Computed values

Calculations on an ordered monolayer of the phosphonic acid C12H27O3P (R-PO(OH)2 → RPO3H* + H*, R = dodecyl, H* on a surface anion) on unmodified HfO2(001) in the monoclinic phase (molecules packed at 2.53 per nm², 2 to a cell) with optB88-vdW on rev-vdW-DF2 geometries (remark: this kind of calculation missed its lab check; such changes were mostly too negative; protons moved, so the layer isn't quite the equation's product; includes a rearrangement of the surface) yield a coating-induced work function change Δφ from the vacuum level shift under flat-band conditions of -2.03 eV.

With rev-vdW-DF2, we obtain for an ordered monolayer of the phosphonic acid C2H7O3P (R-PO(OH)2 → RPO3H* + H*, R = ethyl, H* on a surface anion) on unmodified ZrO2(-111) in the monoclinic phase (molecules packed at 2.25 per nm², 1 to a cell) (remark: this kind of calculation missed its lab check; such changes were mostly too negative; protons moved, so the layer isn't quite the equation's product) a coating-induced work function change Δφ from the vacuum level shift under flat-band conditions of -1.19 eV.

Calculations on an ordered monolayer of the alcohol C10H5F17O (R-OH → RO* + H*, R = 1H,1H,2H,2H-perfluorodecyl, H* on a surface anion) on clean (111) facet of Cu2O (molecules packed at 2.15 per nm², 2 to a cell) with optB88-vdW on rev-vdW-DF2 geometries (remark: this kind of calculation missed its lab check; such changes were mostly too negative; a non-stoichiometric surface may be more stable; protons moved, so the layer isn't quite the equation's product; includes a rearrangement of the surface) yield a coating-induced work function change Δφ from the vacuum level shift under flat-band conditions of -1.02 eV.

Calculations on an ordered monolayer of the alcohol C4H10O (R-OH → RO* + ½ H2, R = butyl) on Cu(111) (clean surface) (molecules packed at 5.21 per nm², 2 to a cell) with rev-vdW-DF2 (remark: this kind of calculation missed its lab check; such changes were mostly too negative) yield a change in work function after coating (Δφ) of -1.60 eV.

With optB88-vdW on rev-vdW-DF2 geometries, we obtain for an ordered monolayer of the phosphonic acid C11H23O3P (R-PO(OH)2 → RPO3H* + H*, R = undec-10-enyl, H* on a surface anion) on clean alpha-Al2O3 (0001) (molecules packed at 2.56 per nm², 1 to a cell) (remark: this kind of calculation missed its lab check; such changes were mostly too negative; protons moved, so the layer isn't quite the equation's product; includes a rearrangement of the surface) a coating-induced work function change Δφ from the vacuum level shift under flat-band conditions of -0.28 eV.

With rev-vdW-DF2, we obtain for an ordered monolayer of the sulfonic acid C12H26O3S (R-SO3H → RSO3* + ½ H2, R = dodecyl) on W(110) (clean surface) (molecules packed at 4.04 per nm², 2 to a cell) (remark: this kind of calculation missed its lab check; such changes were mostly too negative) a change in work function after coating (Δφ) of -3.27 eV.

Calculations on an ordered monolayer of the thiol C6H6S (R-SH → RS* + ½ H2, R = phenyl) on Ru(0001) (clean surface) (molecules packed at 4.54 per nm², 2 to a cell) with rev-vdW-DF2 (remark: this kind of calculation missed its lab check; such changes were mostly too negative) yield a change in work function after coating (Δφ) of -2.22 eV.

With optB88-vdW on rev-vdW-DF2 geometries, we obtain for an ordered monolayer of the thiol C18H38S (R-SH → RS* + ½ H2, R = octadecyl) on Mo(110) (clean surface) (molecules packed at 4.77 per nm², 1 to a cell) (remark: this kind of calculation missed its lab check; such changes were mostly too negative; noisy by about 0.05 eV) a change in work function after coating (Δφ) of -1.90 eV.

With optB88-vdW on rev-vdW-DF2 geometries, we obtain for an ordered monolayer of the phosphonic acid C12H27O3P (R-PO(OH)2 → RPO3H* + ½ H2, R = dodecyl) on Co(0001) (clean surface) (molecules packed at 3.17 per nm², 1 to a cell) (remark: this kind of calculation missed its lab check; such changes were mostly too negative; noisy by about 0.05 eV) a change in work function after coating (Δφ) of -1.05 eV.

Calculations on an ordered monolayer of the alkene C14H25F3 (Si-H* + R-CH=CH2 → Si-CH2CH2R*, R = 12,12,12-trifluorododecyl) on Si(111) with a full monolayer of atomic H in atop positions (molecules packed at 3.13 per nm², 2 to a cell) with rev-vdW-DF2 (remark: this kind of calculation missed its lab check; such changes were mostly too negative) yield a coating-induced work function change Δφ from the vacuum level shift under flat-band conditions of -0.10 eV.

With optB88-vdW on rev-vdW-DF2 geometries, we obtain for an ordered monolayer of the phosphonic acid C10H6F17O3P (R-PO(OH)2 → RPO3H* + H*, R = 1H,1H,2H,2H-perfluorodecyl, H* on a surface anion) on unmodified WO3(001) in the monoclinic phase (molecules packed at 3.69 per nm², 2 to a cell) (remark: this kind of calculation missed its lab check; such changes were mostly too negative; protons moved, so the layer isn't quite the equation's product) a coating-induced work function change Δφ from the vacuum level shift under flat-band conditions of -0.15 eV.

With r2SCAN+rVV10 on rev-vdW-DF2 geometries, we obtain for an ordered monolayer of the thiol C11H24OS (R-SH → RS* + H*, R = 11-hydroxyundecyl, H* on a surface anion) on pristine anatase TiO2(101) (molecules packed at 2.58 per nm², 1 to a cell) (remark: this kind of calculation missed its lab check; such changes were mostly too negative; protons moved, so the layer isn't quite the equation's product) a coating-induced work function change Δφ from the vacuum level shift under flat-band conditions of -1.67 eV.

Calculations on an ordered monolayer of the aminosilane C16H37NSi (O-H* + R-SiMe2(NMe2) → O-SiMe2R* + HNMe2, R = dodecyl) on α-quartz SiO2(0001) with 9.7 geminal silanols per nm² (2.44 molecules per nm², 2 per cell) with r2SCAN+rVV10 on rev-vdW-DF2 geometries (remark: this kind of calculation missed its lab check; such changes were mostly too negative) yield a coating-induced work function change Δφ from the vacuum level shift under flat-band conditions of -0.97 eV.

With optB88-vdW on rev-vdW-DF2 geometries, we obtain for an ordered monolayer of the amine C8H19N (R-NH2 → RNH2*, R = octyl) on bare TiN(100) (3.74 molecules per nm², 1 per cell) (remark: this kind of calculation missed its lab check; such changes were mostly too negative; noisy by about 0.05 eV) a change in work function after coating (Δφ) of -1.58 eV.

With r2SCAN+rVV10 on rev-vdW-DF2 geometries, we obtain for an ordered monolayer of the thiol C8H18S (R-SH → RS* + H*, R = octyl, H* on a surface anion) on bare rutile SnO2(110) (2.33 molecules per nm², 1 per cell) (remark: this kind of calculation missed its lab check; sensitive to the slab's thickness; such changes were mostly too negative) a coating-induced work function change Δφ from the vacuum level shift under flat-band conditions of -1.34 eV.

Calculations on an ordered monolayer of the thiol C12H26S (R-SH → RS* + ½ H2, R = dodecyl) on bare Pt(111) (4.28 molecules per nm², 2 per cell) with rev-vdW-DF2 (remark: this kind of calculation missed its lab check; such changes were mostly too negative) yield a change in work function after coating (Δφ) of -2.20 eV.